- [HfF(OH)(H₂O)₅]²⁺(aq) ⇌ [HfF(OH)₂(H₂O)₄]⁺(aq) + H⁺(aq): DLPNO-CCSD(T)/CBS//B3LYP-D4 plus ωB97M-V/SMD solvation with no outer waters and a literature proton hydration energy (remark: the same calculation in ωB97M-V/SMD missed its lab check; the method's mean absolute error on like measurements is 4.4 log units) −log Ka at 25 °C 0.1
- the aqueous equilibrium [Al(C2H5O7P2)(H2O)4] ⇌ [Al(C2H4O7P2)(H2O)4]⁻ + H⁺, ligand, in any protonation state: 1-hydroxyethane-1,1-diphosphonate: PBE0-D3(BJ)/SMD//B3LYP-D4 with 12 explicit outer waters (remark: the same calculation in ωB97M-V/SMD missed its lab check; the method's mean absolute error on like measurements is 2.2 log units) −log Ka at 25 °C 3.7
- loss of H⁺ from the neutral complex [MnO₃(OH)] to give [MnO₄]⁻ in water: r²SCAN-D4/SMD//B3LYP-D4 with no outer waters and a literature proton hydration energy (remark: the same calculation in ωB97M-V/SMD missed its lab check; the method's mean absolute error on like measurements is 4.0 log units) −log Ka at 25 °C -9.2
- the aqueous equilibrium [CuF(H2O)5]⁺ ⇌ [CuF(OH)(H2O)3] + H2O + H⁺: ωB97M-V/C-PCM//B3LYP-D4 with no outer waters and a literature proton hydration energy (remark: the same calculation in ωB97M-V/SMD missed its lab check) −log Ka at 25 °C 5.6